## Al2 Pt2 Sr1 (space group I4/mmm)
r2SCAN, from the optical spectrum results
intraband plasma energy ħω_p: 5.85 eV

## InSn5Ta2S4 (space group P-6m2)
r2SCAN+rVV10, from the optical spectrum results
intraband plasma energy ħω_p: 5.90 eV

## Cs1 O6 Te2 Tl3 (space group P2<sub>1</sub>)
G0W0 with spin-orbit coupling results
theoretical band-gap energy: 4.2 eV

## Ag1 Cl4 Cs5 (space group R-3m)
hybrid DFT (HSE06) results
theoretical band-gap energy: 2.0 eV